Calculated properties

With r²SCAN, we obtain for an O atom (bonded to 3 Ga; 2.90 Å from the defect) at interstitial H (charge -1; as H on metal; nearest metals Ga at 1.5 Å, Ga at 2.5 Å, Ga at 2.8 Å, Ga at 3.0 Å and Ga at 3.1 Å) in amorphous Ga-Zn oxide (Ga:Zn = 2:1) (remark: not checked against measurements; a learned potential made the glass; usually not the lowest form at this charge; without the cell's charged background, about 0.2 eV higher per unit of positive charge; with the core hole its sign may differ) an O 1s binding energy shift in the initial-state approximation, relative to the O mean in the pristine film of 0.59 eV and a change in the atom's initial-state O 1s binding energy on introducing the defect of 0.10 eV. Calculations on an O atom (neighbours Zn at 2.04 Å (which has 5 O), Zn at 2.04 Å (5 O), In at 2.11 Å (5 O), In at 2.13 Å (6 O)) in amorphous In-Ga-Zn oxide (In:Ga:Zn = 2:1:2) (defect-free, quenched sample 5) with r²SCAN (remark: not checked against measurements; a learned potential made the glass) yield an O 1s binding energy shift in the initial-state approximation, relative to the O mean in the pristine film of -0.05 eV. With r²SCAN, we obtain for an O atom (bonded to 1 In and 2 Ga; 2.83 Å from the defect) at interstitial H (charge -1; as H on metal; nearest metals Ga at 1.7 Å, In at 2.1 Å, Ga at 2.5 Å, Ga at 3.1 Å and Ga at 3.4 Å) in indium gallium oxide (amorphous, 1 In per 2 Ga) (remark: not checked against measurements; a learned potential made the glass; usually not the lowest form at this charge; without the cell's charged background, about 0.2 eV higher per unit of positive charge; with the core hole its sign may differ) an O 1s binding energy shift in the initial-state approximation, relative to the O mean in the pristine film of -0.52 eV and a change in the atom's initial-state O 1s binding energy on introducing the defect of -0.03 eV. With r²SCAN, we obtain for an O atom (bonded to 3 Ga; 3.02 Å from the defect) at interstitial H (charge -1; as H on metal; nearest metals Ga at 1.5 Å, In at 2.3 Å, Ga at 2.3 Å, Ga at 3.5 Å and Ga at 3.5 Å) in indium gallium oxide (amorphous, 1 In per 5 Ga) (remark: not checked against measurements; a learned potential made the glass; usually not the lowest form at this charge; includes a lasting rearrangement of the glass; without the cell's charged background, about 0.2 eV higher per unit of positive charge; with the core hole its sign may differ) an O 1s binding energy shift in the initial-state approximation, relative to the O mean in the pristine film of 0.50 eV and a change in the atom's initial-state O 1s binding energy on introducing the defect of -0.01 eV. With r²SCAN, we obtain for an O atom (bonded to 1 In, 1 Ga and 1 Zn; 3.20 Å from the defect) at an O vacancy (charge +2; the missing O was bonded to 1 Ga and 3 Zn; nearest metals Zn at 2.4 Å, Zn at 2.5 Å, Zn at 2.6 Å, Ga at 2.7 Å and In at 3.1 Å) in amorphous oxide with a metal composition of In:Ga:Zn = 3:2:1 (remark: not checked against measurements; a learned potential made the glass; without the cell's charged background, about 0.2 eV higher per unit of positive charge; with the core hole its sign may differ) an O 1s binding energy shift in the initial-state approximation, relative to the O mean in the pristine film of 0.00 eV and a change in the atom's initial-state O 1s binding energy on introducing the defect of 0.32 eV. Calculations on an O atom (bonded to 1 In, 1 Ga and 2 Zn; 2.93 Å from the defect) at an O vacancy with one H 2.5 Å away (charge -1; as H on metal; the missing O was bonded to 2 Ga and 1 Zn; the metals nearest to the vacant site are Ga at 1.4 Å, Zn at 1.6 Å, Ga at 2.9 Å, Ga at 3.4 Å and Zn at 3.4 Å) in amorphous oxide with a metal composition of In:Ga:Zn = 2:3:1 with r²SCAN (remark: not checked against measurements; a learned potential made the glass; metals trap two of the electrons, and in HSE06 such forms are almost never as stable as charge +1; without the cell's charged background, about 0.2 eV higher per unit of positive charge; with the core hole its sign may differ) yield an O 1s binding energy shift in the initial-state approximation, relative to the O mean in the pristine film of 0.44 eV and a change in the atom's initial-state O 1s binding energy on introducing the defect of -0.07 eV. With r²SCAN, we obtain for an O atom (bonded to 3 Ga; 3.66 Å from the defect) at an O vacancy holding one H (charge +1; as H on metal; the missing O was bonded to 3 Ga; nearest metals Ga at 1.7 Å, Ga at 2.7 Å, Ga at 2.8 Å, Ga at 3.1 Å and Ga at 3.4 Å) in amorphous Ga-Zn oxide (Ga:Zn = 5:1) (remark: not checked against measurements; a learned potential made the glass; without the cell's charged background, about 0.2 eV higher per unit of positive charge; with the core hole its sign may differ) an O 1s binding energy shift in the initial-state approximation, relative to the O mean in the pristine film of -0.19 eV and a change in the atom's initial-state O 1s binding energy on introducing the defect of -0.06 eV. With r²SCAN, we obtain for an O atom (bonded to 2 In and 1 Ga; 3.30 Å from the defect) (the higher in shift of 2 such) at an O vacancy (charge 0; the missing O was bonded to 2 In and 1 Ga; nearest metals In at 1.5 Å, Ga at 1.7 Å, Zn at 2.5 Å, In at 2.7 Å and Ga at 3.0 Å) in amorphous InGaZnO4 of low density (4.75 g/cm³) (remark: not checked against measurements; a learned potential made the glass; includes a lasting rearrangement of the glass; with the core hole its sign may differ) an O 1s binding energy shift in the initial-state approximation, relative to the O mean in the pristine film of -0.08 eV and a change in the atom's initial-state O 1s binding energy on introducing the defect of 0.39 eV.